TiAg3LiSe4 (P-43m, no. 215) | LDA+U | atomic volume 24 Å3/atom